Compound, Case, Functional, Remark, Result
α-cristobalite SiO2(101) with 4.9 single silanols per nm², "reaction O-InMe2* + O3 → O-InMe(OOOMe)* (oxidant's insertion; following O-H* + InMe3 → O-InMe2* + CH4; the grafted In is bonded to one O and one OH of the surface), 1.63 nm² cell", r²SCAN+rVV10, not checked against measurements; one determinant describes ozone poorly, ETS − E(separated reactants) -0.58 eV; reverse activation energy 2.13 eV
amorphous Si3N4 with 4.3 NH2 and 4.3 NH per nm², "reaction [C5H7O2]* + HfCpCl3 → Cl* + [C5H7O2]Hf(C5H5)Cl2 (HfCpCl3 = trichloro(cyclopentadienyl)hafnium) at a full inhibitor layer of acetylacetone (enol) (bound by Hacac + NH2* → C5H7O2* + NH3; 3.4 per nm²), less one molecule per cell,, 1.16 nm² cell", optB88-vdW//r²SCAN+rVV10, not checked against measurements; its edge-sharing tetrahedra may be unusually reactive; one patch of a glass that a learned potential made; the slab has a lower form, energy of the transition state with respect to the separated reactants 1.13 eV; energy barrier with respect to the adsorbed state 2.27 eV; energy change of reaction from isolated reactants to adsorbed products -1.24 eV; net reaction energy with reactants and products at infinite separation -0.05 eV